Compound	Symmetry	System	Theory	Remark	Theoretical band gap of the perfect crystal [eV]
GaSb	F-43m	extrinsic stacking fault on (111), repeated every 57 Å	HSE06 on r2SCAN geometries	-	0.764
ZnS	F-43m	antiphase boundary on (110), after sliding sideways from the ideal structure, repeated every 30 Å	r2SCAN	not checked against measurements	2.709
AlN	P6₃mc, #186	I1 stacking fault on (0001), 3% out-of-plane compression, with work against the resulting constant stress counted in the energy, periodic array with 51 Å spacing	TASK on r2SCAN geometries	not checked against measurements	5.988
InSb	F-43m, #216	coherent twin boundary on (111), rotation twin, in-plane biaxial strain of −2%, repeat distance 34 Å along the normal	TASK on r2SCAN geometries	not checked against measurements	0.473
Ge	Fd-3m	intrinsic stacking fault on (111), under 3% compressive strain along the plane's normal, counting the work against that constant stress, repeated every 45 Å	HSE06 on r2SCAN geometries	not checked against measurements	0.342
GaP	F-43m, #216	coherent twin boundary on (111), rotation twin, in-plane biaxial strain of −2%, repeat distance 35 Å along the normal	HSE06 on r2SCAN geometries	not checked against measurements	2.064
InP	F-43m, #216	intrinsic stacking fault on (111), periodic images 48 Å apart	HSE06 on r2SCAN geometries	-	1.350
GaN	F-43m, #216	shifted antiphase boundary on (110), periodic images 30 Å apart	r2SCAN	not checked against measurements	2.183
CdS	F-43m	coherent twin boundary on (111), a rotation twin, repeated every 34 Å	HSE06 on r2SCAN geometries	not checked against measurements	2.108
ZnSe	F-43m, #216	antiphase boundary on (110), laterally shifted from the ideal geometry, 3% out-of-plane tension, constant-stress work term included, 31 Å between periodic faults	TASK on r2SCAN geometries	not checked against measurements	2.734
BAs	F-43m, #216	shifted antiphase boundary on (110), periodic images 31 Å apart	r2SCAN	not checked against measurements	1.375
BN	F-43m	coherent twin boundary on (111), a rotation twin, repeated every 36 Å	r2SCAN	not checked against measurements	4.996
BeO	P6₃mc, #186	inversion domain boundary of the type IDB* on (10-10), 2% biaxial compressive strain in the plane, periodic repeat of 30 Å	r2SCAN	not checked against measurements	8.835
InN	P6₃mc, #186	inversion domain boundary of the type IDB* on (11-20), periodic images 30 Å apart	TASK on r2SCAN geometries	not checked against measurements	0.597
PbS	Fm-3m, #225	coherent twin boundary through the cations on (111), periodic images 31 Å apart	HSE06 on r2SCAN geometries	not checked against measurements	0.871
AlSb	F-43m, #216	inclusion of four hexagonally stacked layers on (111), both boundaries taken together, periodic images 57 Å apart	r2SCAN	not checked against measurements	1.503